Computed values

crystal & space group & case & functional & remark & result \\
\hline
PuOsB4 & Cmmm & neutral B vacancy (site 3 of 3), 24-atom cell & DFT-PBEsol & not the ground state & density of states within about 0.4 eV of the Fermi energy 0.919 states/eV per atom; spin polarisation of the electronic states near the Fermi level 70.78 %; total spin moment m_s of the cell 17 μB; maximum local spin moment 4.050 μB \\
B19 TiPd & Pmma & - & DFT-PBEsol & - & density of states within about 0.4 eV of the Fermi energy 1.174 states/eV per atom \\
A15 Mo₃Ir & - & - & mBEEF & - & density of states within about 0.4 eV of the Fermi energy 1.079 states/eV per atom \\
Ba₂Au₃Zn₄Sn intermetallic & C222 & copper atom occupying a zinc lattice site (site 2 of 3), on 1 of 12 sublattice sites & hybrid DFT (HSE06) & - & density of states within about 0.4 eV of the Fermi energy 0.403 states/eV per atom \\
Nb₂W₅C₇ (niobium tungsten carbide) & P-6m2 & nitrogen atom occupying a carbon lattice site (site 2 of 4), 3.57% N doping & HSE12s & - & density of states within about 0.4 eV of the Fermi energy 0.250 states/eV per atom \\
ZrTa₂NbN₄ (zirconium tantalum niobium nitride) & P4mm & hafnium atom occupying a zirconium lattice site, on 1 of 4 sublattice sites & HSEsol & - & density of states within about 0.4 eV of the Fermi energy 0.301 states/eV per atom \\
Pd3Ag2Sn & P2/m & Pt substituting for Pd (next to 6 Ag, 4 Pd and 2 Sn), 1 in 12 & r2SCAN+SOC & - & density of states within about 0.4 eV of the Fermi energy 0.316 states/eV per atom \\
Ir4CuGa3 & I4/mmm & - & DFT (r2SCAN) & - & density of states within about 0.4 eV of the Fermi energy 0.338 states/eV per atom \\